{"formula": "MgNi2In(10-10)", "sg": "P63/mmc, No. 194", "case": "t_film = 11.1 Å", "xc": "r2SCAN meta-GGA", "near-Fermi-level density of states (DOS, window half-width ≈ 0.2 eV) [states/eV per atom]": 0.689}
{"formula": "cinnabar-type HgSe", "case": "Cu_Hg, sublattice concentration 1/12", "xc": "MACE-MPA-0 (machine-learned potential)", "substitution energy E_sub [eV]": 0.43}
{"formula": "Mg2In9Bi", "sg": "P4/mmm, No. 123", "case": "Cd_Mg, sublattice concentration 1/4", "xc": "r2SCAN meta-GGA", "remark": "doubtful: the k-mesh, or the interpolation on it, may be too coarse", "lattice parameter along the a axis [Å]": 4.758, "lattice parameter c [Å]": 13.73, "mean dopant-site bond length (CN = 12) [Å]": 3.300}
{"formula": "NiAl2O4", "sg": "Fd-3m, No. 227", "xc": "AM05", "remark": "doubtful: the cells may differ in a second way, such as a distortion that only some of them made, so their differences needn't come from the stated change", "near-Fermi-level density of states (DOS, window half-width ≈ 0.4 eV) [states/eV per atom]": 0.447}